DFT results

* near-interfacial H_i defect in an a-Al₂O₃/a-InGa₃Zn₂O₈ stack, 2.4 Å inside a-Al₂O₃ from interface 2, coordinated by 1 O (q = +1) or 2 Al (q = -1): HSE (remark: one site in one model; shallow levels aren't counted) lowest-formation-energy charge state across the whole amorphous InGa₃Zn₂O₈ band gap 1 e
* germanium on the gallium site with added hydrogen near the interface of a-HfO₂ on a-InGa₃Zn₂O₈, 3.3 Å from interface 1 on the amorphous InGa₃Zn₂O₈ side: HSE (remark: one site in one model; shallow levels aren't counted; includes a wider rearrangement of the stack) lowest-formation-energy charge state across the whole amorphous InGa₃Zn₂O₈ band gap 2 e